First-principles data

BiCuSF2 (Cmcm), holes
functional: HSE06+SOC
highest power factor normalised by the relaxation time at room temperature with a Seebeck coefficient of magnitude no less than 100 microvolts per K: 4.5 ×10¹⁰ W/(m K² s)

orthorhombic AsNbNi (Pnma, #62), conduction electrons
functional: r2SCAN+SOC
remark: The undoped crystal's own electrons and holes change the coefficient by 10 μV/K or more up to 10²¹ per cm³ at 300 K, up to 10²¹ at 600 K and up to 10²¹ at 900 K, and the second set's often at heavier doping and lower temperature too. Those values, of which some even have their sign reversed, hang on the overlap, and on giving electrons and holes the same relaxation time. r2SCAN can close a real gap. HSE06 gives these bands no gap
(PF/τ)_max (300 K): 16 ×10¹⁰ W/(m K² s)
(PF/τ)_max (600 K): 19 ×10¹⁰ W/(m K² s)
(PF/τ)_max (900 K): 11 ×10¹⁰ W/(m K² s)